[hybrid DFT (HSE06)] CoSb2-type IrN2, (010) slab, 7.3 Å film (remark: doubtful: it includes the strain energy of another functional's geometry): surface formation energy = 2.67 J/m2
[DFT (r2SCAN)] CsKPt2O4 (No. 6), barium incorporated on the cesium sublattice, 1 in 4: a = 4.961 Å, cell length b = 6.057 Å, unit cell dimension c = 6.319 Å, average distance from the impurity site to the 9 nearest atoms = 2.910 Å, change in cell volume per atom = -4.007 %
[DFT (r2SCAN)] ScInN2 (No. 1): a = 3.555 Å, cell length b = 5.507 Å, unit cell dimension c = 9.372 Å
[HSE12] Sr2Cu4AlGe3 (No. 21), lithium incorporated on the copper sublattice (site 3 of 3), 1 in 12: N(E) within ~0.4 eV of EF = 0.339 states/eV per atom
[r²SCAN+SOC] Ta6MoC7 (No. 12), vanadium incorporated on the tantalum sublattice (site 1 of 3), 1 in 18 (remark: doubtful: it includes the strain energy of another functional's geometry): substitution energy = 0.39 eV
[DFT (PBEsol)] TaNi4Al5 (No. 123): bulk modulus B0 = 172 GPa
[DFT (r2SCAN)] majindeite (Mg2Mo3O8), sodium incorporated on the magnesium sublattice (6-fold site), 1 in 4 (remark: doubtful: this method may have relaxed the cell to another structure than the given one): a = 5.763 Å, unit cell dimension c = 10.65 Å, average distance from the impurity site to the 6 nearest atoms = 2.337 Å, change in cell volume per atom = 3.433 %
[DFT (PBEsol)] In8P5As2Sb (No. 38), neutral missing phosphorus atom (site 1 of 2), 32-atom cell, from the pure elements (remark: doubtful): energy of formation = 2.29 eV
[DFT (PBEsol)] hexagonal Ni3N, (11-20) slab, 4.5 Å film: vacuum work function = 4.73 eV
[DFT (PBEsol)] Ba4Ag3Ga (No. 25), neutral missing barium atom (next to 6 Ag and 1 Ga), 32-atom cell: N(E) within ~0.4 eV of EF = 0.781 states/eV per atom
[r²SCAN-L] SrIn6Ga2 (No. 123): N(E) within ~0.4 eV of EF = 0.431 states/eV per atom
[r²SCAN+rVV10] Au6Ag15Zn11Ni (No. 8): N(E) within ~0.4 eV of EF = 0.281 states/eV per atom
[DFT (PBEsol)] ZrTi6Sn4 (R-3m): N(E) within ~0.4 eV of EF = 1.029 states/eV per atom
[TM] CrFe2Ni9 (P4/mmm), neutral Ni vacancy (site 3 of 4), 48-atom cell, from the pure elements (remark: doubtful: it includes the strain energy of another functional's geometry): energy of formation = 2.17 eV
[PET-OMat-S (machine-learned potential)] FeCo5Al4 (No. 123), (110) slab, 8.0 Å film: surface formation energy = 2.14 J/m2
[DFT (LDA)] Ba5InAl5 (No. 187), neutral missing barium atom (5-fold site), 33-atom cell: N(E) within ~0.4 eV of EF = 0.686 states/eV per atom
[hybrid DFT (HSE06)] YNb2B6 (No. 191), (10-10) slab, 4.7 Å film: N(E) within ~0.2 eV of EF = 0.394 states/eV per atom
[PET-OMat-S (machine-learned potential)] V6CrRu5 (No. 71): bulk modulus B0 = 237 GPa
[hybrid DFT (HSE06)] BaPdGe3 (No. 107), (100) slab, 4.5 Å film (remark: doubtful: it includes the strain energy of another functional's geometry): surface formation energy = 0.74 J/m2
[DFT (r2SCAN)] SnGe2Se2Te (Cmc21), (110) surface, 17.1 Å film: electron affinity χ = 3.66 eV
[MS0] Ba4Ta2O9 (No. 176) (remark: doubtful: it includes the strain energy of another functional's geometry): formation energy per atom = -3.16 eV atom⁻¹
[DFT (LDA)] MnAuCuAl (No. 216): N(E) within ~0.2 eV of EF = 0.320 states/eV per atom, ⟨vF⟩ = 7.707 10⁵ m/s, spin polarisation in the vicinity of the Fermi level = -1.02 %, largest single-site spin moment (m_max) = 3.431 Bohr magnetons
[MACE-MPA-0 (machine-learned potential)] MnNi2 (No. 141) (remark: without LO-TO splitting): highest-frequency Γ mode without LO–TO splitting = 260 cm⁻¹
[r²SCAN+D3(BJ)] Te2As2S (No. 2), 2D form, 1 layer: electron affinity χ = 4.80 eV
[hybrid DFT (HSE06)] PtV2S6, 2D form: N(E) within ~0.4 eV of EF = 0.121 states/eV per atom
[DFT (r2SCAN)] LaSc3Zn4 (P4/mmm), Ta substituting for Sc (site 2 of 3), 1 in 12: N(E) within ~0.4 eV of EF = 0.815 states/eV per atom
[HISS] La2NSeF (No. 12), (110) slab, 15.1 Å film: computed energy gap = 3.37 eV
[DFT (LDA)] In2TeSe (No. 166), neutral missing tellurium atom, 28-atom cell: N(E) within ~0.4 eV of EF = 0.372 states/eV per atom
[DFT (r2SCAN)] Zr2Si (No. 140), chromium incorporated on the zirconium sublattice, 6.25% Cr: a = 6.581 Å, unit cell dimension c = 5.291 Å, average distance from the impurity site to the 15 nearest atoms = 3.180 Å, change in cell volume per atom = -1.556 %
[mTASK] LiScAs2O7 (No. 5), neutral hydrogen interstitial, 33-atom cell: M_tot per cell = 1 Bohr magnetons, largest single-site spin moment (m_max) = 0.296 Bohr magnetons
[PBEsol+D3] In4S2Se3Te, neutral antisite tellurium on the sulfur sublattice (site 1 of 2) in a sheet, 20-atom cell (remark: doubtful): electron affinity χ = 5.24 eV
[hybrid DFT (HSE06)] Hf4ZrC2N3 (No. 107), (110) slab, 6.8 Å film: computed energy gap = 0.00 eV